Compound; Symmetry; Method; Result
SrZn2In2; I4/mmm; r2SCAN; "electron occupation of the 3d subshell per zinc atom 10; normalized first moment of the occupied Zn 3d projected density of states about EF -7.45 eV; electron occupation of the 5s subshell per indium atom 1.5; normalized first moment of the occupied In 5s projected density of states about EF -5.71 eV; electron occupation of the 5p subshell per indium atom 3.1; normalized first moment of the occupied In 5p projected density of states about EF -2.27 eV"
YbIn2; P6_3/mmc; r2SCAN; "electron occupation of the 5p subshell per indium atom 2.1; normalized first moment of the occupied In 5p projected density of states about EF -2.86 eV"
PdGaF5; Immm; r2SCAN; "electron occupation of the 4d subshell per palladium atom 8.2; occupied Pd 4d band center relative to the valence band maximum -1.72 eV; electron occupation of the 4s subshell per gallium atom 0.4; occupied Ga 4s band center relative to the valence band maximum -7.51 eV; electron occupation of the 4p subshell per gallium atom 0.5; occupied Ga 4p band center relative to the valence band maximum -5.19 eV"
Pt5CdP; P4/mmm; r2SCAN; "electron occupation of the 5d subshell per platinum atom 9.0; normalized first moment of the occupied Pt 5d projected density of states about EF -3.17 eV; electron occupation of the 4d subshell per cadmium atom 10; normalized first moment of the occupied Cd 4d projected density of states about EF -8.61 eV; electron occupation of the 3p subshell per phosphorus atom 3.5; normalized first moment of the occupied P 3p projected density of states about EF -6.12 eV"
Sc3ZrPd4; R-3m; r2SCAN; "electron occupation of the 3d subshell per scandium atom 1.7; normalized first moment of the occupied Sc 3d projected density of states about EF -2.44 eV; electron occupation of the 4d subshell per zirconium atom 3.0; normalized first moment of the occupied Zr 4d projected density of states about EF -2.65 eV; electron occupation of the 4d subshell per palladium atom 9.3; normalized first moment of the occupied Pd 4d projected density of states about EF -3.77 eV"
MnCoRhSb; F-43m; r2SCAN; "electron occupation of the 5s subshell per antimony atom 1.5; normalized first moment of the occupied Sb 5s projected density of states about EF -11.34 eV; electron occupation of the 5p subshell per antimony atom 3.6; normalized first moment of the occupied Sb 5p projected density of states about EF -5.24 eV"
ScZrAu2; Pm; r2SCAN; "electron occupation of the 3d subshell per scandium atom 1.8; normalized first moment of the occupied Sc 3d projected density of states about EF -2.34 eV; electron occupation of the 4d subshell per zirconium atom 3.1; normalized first moment of the occupied Zr 4d projected density of states about EF -2.40 eV; electron occupation of the 5d subshell per gold atom 9.5; normalized first moment of the occupied Au 5d projected density of states about EF -5.51 eV"
Pd5Bi4; C2/m; r2SCAN; "electron occupation of the 4d subshell per palladium atom 9.4; normalized first moment of the occupied Pd 4d projected density of states about EF -2.89 eV; electron occupation of the 6s subshell per bismuth atom 1.8; normalized first moment of the occupied Bi 6s projected density of states about EF -10.93 eV; electron occupation of the 6p subshell per bismuth atom 3.0; normalized first moment of the occupied Bi 6p projected density of states about EF -3.47 eV"
potassium dawsonite (KAl(CO3)(OH)2); -; r2SCAN; "electron occupation of the 3p subshell per potassium atom 6.0; occupied K 3p band center relative to the valence band maximum -11.17 eV; electron occupation of the 3p subshell per aluminum atom 0.7; occupied Al 3p band center relative to the valence band maximum -4.88 eV; electron occupation of the 1s subshell per hydrogen atom 0.3; occupied H 1s band center relative to the valence band maximum -6.11 eV"
Sc2Ni3Ge; R-3m; r2SCAN; "electron occupation of the 3d subshell per scandium atom 1.9; normalized first moment of the occupied Sc 3d projected density of states about EF -2.21 eV; electron occupation of the 3d subshell per nickel atom 8.8; normalized first moment of the occupied Ni 3d projected density of states about EF -2.21 eV; electron occupation of the 4s subshell per germanium atom 1.4; normalized first moment of the occupied Ge 4s projected density of states about EF -9.74 eV"
Ca2IrGe2; C2/m; r2SCAN; "electron occupation of the 5d subshell per iridium atom 8.3; normalized first moment of the occupied Ir 5d projected density of states about EF -2.77 eV; electron occupation of the 4s subshell per germanium atom 1.6; normalized first moment of the occupied Ge 4s projected density of states about EF -8.64 eV; electron occupation of the 4p subshell per germanium atom 3.4; normalized first moment of the occupied Ge 4p projected density of states about EF -2.71 eV"
Sc4RuGa3; Pmm2; r2SCAN; "electron occupation of the 4p subshell per gallium atom 2.5; normalized first moment of the occupied Ga 4p projected density of states about EF -2.45 eV"
PbMg3(CO3)4; R32; r2SCAN; "electron occupation of the 6s subshell per lead atom 1.9; occupied Pb 6s band center relative to the valence band maximum -5.00 eV; electron occupation of the 6p subshell per lead atom 0.8; occupied Pb 6p band center relative to the valence band maximum -4.37 eV; electron occupation of the 2p subshell per carbon atom 1.4; occupied C 2p band center relative to the valence band maximum -6.47 eV"
DyCdInCl6; P-31c; r2SCAN+rVV10; "electron occupation of the 3p subshell per chlorine atom 5.5; occupied Cl 3p band center relative to the valence band maximum -2.79 eV"
Na3In2GaO6; C2/m; r2SCAN; "electron occupation of the 5s subshell per indium atom 0.6; occupied In 5s band center relative to the valence band maximum -4.22 eV; electron occupation of the 5p subshell per indium atom 0.7; occupied In 5p band center relative to the valence band maximum -2.55 eV; electron occupation of the 4s subshell per gallium atom 0.6; occupied Ga 4s band center relative to the valence band maximum -4.82 eV"
MgIr2Zn; C2/m; r2SCAN; "electron occupation of the 5d subshell per iridium atom 8.3; normalized first moment of the occupied Ir 5d projected density of states about EF -2.85 eV; electron occupation of the 3d subshell per zinc atom 10; normalized first moment of the occupied Zn 3d projected density of states about EF -7.62 eV"
C12H18O2S; P-1; r2SCAN+rVV10; "electron occupation of the 3p subshell per sulfur atom 4.0; occupied S 3p band center relative to the valence band maximum -2.23 eV"
Sc5MgAl3; P6_3/mcm; r2SCAN; "electron occupation of the 3d subshell per scandium atom 1.9; normalized first moment of the occupied Sc 3d projected density of states about EF -1.30 eV; electron occupation of the 3p subshell per aluminum atom 2.8; normalized first moment of the occupied Al 3p projected density of states about EF -1.86 eV"
Ni2Pd4Zn; C2/m; r2SCAN; "electron occupation of the 3d subshell per nickel atom 8.7; normalized first moment of the occupied Ni 3d projected density of states about EF -1.88 eV; electron occupation of the 4d subshell per palladium atom 9.4; normalized first moment of the occupied Pd 4d projected density of states about EF -2.91 eV; electron occupation of the 3d subshell per zinc atom 10; normalized first moment of the occupied Zn 3d projected density of states about EF -7.13 eV"
Ti6CrBi2; P-62m; r2SCAN; "electron occupation of the 6p subshell per bismuth atom 3.8; normalized first moment of the occupied Bi 6p projected density of states about EF -3.75 eV"
Pb2YNpO6; P2_1/c; r2SCAN+U; "electron occupation of the 6d subshell per neptunium atom 1.6; occupied Np 6d band center relative to the valence band maximum -4.11 eV; electron occupation of the 5f subshell per neptunium atom 3.6; occupied Np 5f band center relative to the valence band maximum -1.52 eV; electron occupation of the 2p subshell per oxygen atom 4.8; occupied O 2p band center relative to the valence band maximum -2.82 eV"
Hg2P2O7·2H2O; P-1; r2SCAN; "electron occupation of the 2p subshell per oxygen atom 5.0; occupied O 2p band center relative to the valence band maximum -3.24 eV"
Ba3SrPd2; C2/m; r2SCAN+rVV10; "electron occupation of the 5p subshell per barium atom 6.0; normalized first moment of the occupied Ba 5p projected density of states about EF -14.23 eV; electron occupation of the 4d subshell per palladium atom 9.7; normalized first moment of the occupied Pd 4d projected density of states about EF -2.97 eV"
C10H4N2S4; P2_1/c; r2SCAN+rVV10; "electron occupation of the 2p subshell per carbon atom 2.6; occupied C 2p band center relative to the valence band maximum -5.05 eV; electron occupation of the 1s subshell per hydrogen atom 0.7; occupied H 1s band center relative to the valence band maximum -6.50 eV; electron occupation of the 2p subshell per nitrogen atom 3.5; occupied N 2p band center relative to the valence band maximum -3.96 eV"